DFT results

Calculations on the reaction Y-O + H2O → Y-OH + H-O of one molecule with one Y-O bond in amorphous-phase Y₂Si₂O₇ (at one 2.31 Å bond picked as typical, with the attacked Y bonded to 7 O, and the leaving O to 1 Si and 2 Y at angles of 87° and 127° to the bond, at the transition state) with r2SCAN+rVV10 (remark: a learned potential made the glass; other bonds change too; the highest of 2 saddles; the H passes by way of another atom; the attacked bond doesn't fully break) yield a distance from the attacked Y to the leaving O of 3.19 Å, a distance from the attacked Y to the molecule's O of 2.28 Å, a distance from the molecule's O to the transferred H of 3.12 Å and a distance from the leaving O to the transferred H of 1.01 Å.